DFT results

1. Ir4CuAuZn6 (C2/m), Immm order: PET-MAD-S 1.6 (machine-learned potential) energy relative to the C2/m ordering -4.265 meV/atom
2. C2H10N2S5 (P21212): r2SCAN+D3(BJ) directionally averaged hole effective mass (harmonic mean) 3.263 m₀